Simulation summary

When hexagonal MgSc₂SnO₆ in P6̄m2, #187 is calculated with M06-HF, the computed band gap is 8.89 eV.

We ran r2SCAN on hexagonal Mn₆BSi₂ in P6̄2m, #189 (NM calculation) and found that its cell parameter a is 6.257 Å, its c is 2.690 Å, its density ρ is 7.221 g/cm^3 and its average distance from each atom to its closest neighbor is 2.242 Å.